{"formula": "cubic RuGe (ruthenium germanide)", "sg": "F-43m, #216", "xc": "GGA-PBE", "density [g/cm³]": 6.962, "nearest-neighbor distance averaged over all atoms [Å]": 2.378, "a-axis lattice constant [Å]": 5.493, "d_min(Ru–any atom) [Å]": 2.378}
{"formula": "orthorhombic Au-Zn-Ga compound AuZn2Ga2", "sg": "Ccc2, #37", "xc": "GGA-PBE", "density [g/cm³]": 8.508, "nearest-neighbor distance averaged over all atoms [Å]": 2.648, "a-axis lattice constant [Å]": 5.196, "cell length b [Å]": 12.21, "cell parameter along the c axis [Å]": 5.749, "average nearest-neighbor distance at the 5-coordinate Ga site [Å]": 2.697}
{"formula": "rhombohedral KAlNCl", "sg": "R3m, #160", "xc": "PBE+D3(BJ)", "density [g/cm³]": 1.871, "nearest-neighbor distance averaged over all atoms [Å]": 2.156, "a-axis lattice constant [Å]": 3.956, "cell parameter along the c axis [Å]": 22.70, "average nearest-neighbor distance at the 3-coordinate K site [Å]": 2.577}
{"formula": "orthorhombic HgGa2S4 (mercury gallium sulfide)", "sg": "Aem2, #39", "xc": "GGA-PBEsol", "density [g/cm³]": 5.021, "a-axis lattice constant [Å]": 7.763, "cell length b [Å]": 7.611, "cell parameter along the c axis [Å]": 10.48, "expt.": "HgGa2S4 (defect chalcopyrite, I-4): density 5 g/cm³"}
{"formula": "rock-salt RbBr", "case": "(110) biaxial strain, ε = +1.5%", "xc": "GGA-PBE", "density [g/cm³]": 3.120, "nearest-neighbor distance averaged over all atoms [Å]": 3.516, "smallest first-neighbour distance of bromine [Å]": 3.516, "maximum distance from Br to its first-shell neighbors [Å]": 3.562, "(110) out-of-plane strain [%]": -1.163, "expt.": "unstrained RbBr (Fm-3m): density 3.35 g/cm³ (single crystal, 300 K)"}
{"formula": "rhombohedral YGaAl2O6 (yttrium gallium aluminum oxide)", "sg": "R32, #155", "xc": "GGA-PBE", "density [g/cm³]": 5.120, "nearest-neighbor distance averaged over all atoms [Å]": 1.916, "a-axis lattice constant [Å]": 5.162, "cell parameter along the c axis [Å]": 13.01, "average nearest-neighbor distance at the 3-coordinate Ga site [Å]": 1.924}
{"formula": "orthorhombic NbGe2 (niobium germanide)", "sg": "Pnma, #62", "xc": "GGA-PBE", "density [g/cm³]": 7.639, "nearest-neighbor distance averaged over all atoms [Å]": 2.658, "a-axis lattice constant [Å]": 6.523, "cell length b [Å]": 3.518, "cell parameter along the c axis [Å]": 9.025, "average nearest-neighbor distance at the 9-coordinate Nb site [Å]": 2.768, "expt.": "NbGe2 (CrSi2 type, P6222): density 8.2 g/cm³ (x-ray density)"}
{"formula": "rhombohedral BiSbS3", "sg": "R3m, #160", "xc": "PBE+D3(BJ)", "density [g/cm³]": 5.792, "nearest-neighbor distance averaged over all atoms [Å]": 2.734, "a-axis lattice constant [Å]": 3.945, "cell parameter along the c axis [Å]": 27.25, "d_avg (S site to first-shell neighbours) [Å]": 2.807}
{"formula": "Fe6Zn2BN", "sg": "P4/mmm", "xc": "GGA-PBE", "density [g/cm³]": 7.476, "nearest-neighbor distance averaged over all atoms [Å]": 2.033, "a-axis lattice constant [Å]": 3.790, "cell parameter along the c axis [Å]": 7.586, "average nearest-neighbor distance at the 2-coordinate Fe site [Å]": 1.896}
{"formula": "hexagonal TiO (titanium oxide)", "sg": "P63/mmc, #194", "xc": "GGA-PBEsol", "density [g/cm³]": 5.671, "nearest-neighbor distance averaged over all atoms [Å]": 2.136, "a-axis lattice constant [Å]": 2.748, "cell parameter along the c axis [Å]": 5.719, "average nearest-neighbor distance at the 6-coordinate O site [Å]": 2.136, "expt.": "TiO (NaCl-related): density 4927 kg/m³"}
{"formula": "trigonal ordered In0.5Ga0.5N", "sg": "P3m1, #156", "xc": "GGA-PBEsol", "density [g/cm³]": 6.586, "nearest-neighbor distance averaged over all atoms [Å]": 1.993, "a-axis lattice constant [Å]": 3.354, "cell parameter along the c axis [Å]": 5.500, "average nearest-neighbor distance at the 4-coordinate Ga site [Å]": 1.998}
{"formula": "K4AsI", "sg": "I4/mmm", "xc": "GGA-PBE", "density [g/cm³]": 2.171, "nearest-neighbor distance averaged over all atoms [Å]": 3.555, "a-axis lattice constant [Å]": 7.858, "cell parameter along the c axis [Å]": 8.875, "average nearest-neighbor distance at the 8-coordinate K site [Å]": 3.742}
{"formula": "SnTiO2Se", "sg": "Pmm2", "xc": "GGA-PBEsol", "density [g/cm³]": 5.351, "nearest-neighbor distance averaged over all atoms [Å]": 2.121, "a-axis lattice constant [Å]": 3.662, "cell length b [Å]": 5.074, "average nearest-neighbor distance at the 2-coordinate Sn site [Å]": 2.704}
{"formula": "tetragonal Ti-Ta-W-Co compound TiTaWCo9", "sg": "P4mm, #99", "xc": "GGA-PBEsol", "density [g/cm³]": 11.64, "nearest-neighbor distance averaged over all atoms [Å]": 2.488, "a-axis lattice constant [Å]": 3.555, "cell parameter along the c axis [Å]": 10.65, "average nearest-neighbor distance at the 12-coordinate W site [Å]": 2.498}
{"formula": "TlI-type SnS", "xc": "rev-vdW-DF2", "density [g/cm³]": 5.190, "nearest-neighbor distance averaged over all atoms [Å]": 2.604, "a-axis lattice constant [Å]": 4.085, "cell length b [Å]": 11.52, "cell parameter along the c axis [Å]": 4.102, "average nearest-neighbor distance at the 5-coordinate S site [Å]": 2.847, "expt.": "SnS (orthorhombic, Pnma): density 5.22 g/cm³ (298 K)"}
{"formula": "hexagonal AlB2Sb3", "sg": "P-6m2, #187", "xc": "PBE+D3(BJ)", "density [g/cm³]": 5.242, "nearest-neighbor distance averaged over all atoms [Å]": 2.238, "a-axis lattice constant [Å]": 3.698, "cell parameter along the c axis [Å]": 22.14, "average nearest-neighbor distance at the 3-coordinate Sb site [Å]": 2.367}